ZrTi₂Fe₃ (No. 123), Co-for-Fe substitution (Co_{Fe}) (next to 6 Fe, 4 Ti and 4 Zr), 1-in-12 replacement by r²SCAN → density of states within about 0.4 eV of the Fermi energy 0.730 states/eV per atom, spin polarization near the Fermi level -14.40 %, maximum local spin moment 1.684 μB
La₃Ir, slab cut parallel to the (100) plane, ca. 11 Å thick by HSE → density of states within about 0.2 eV of the Fermi energy 0.996 states/eV per atom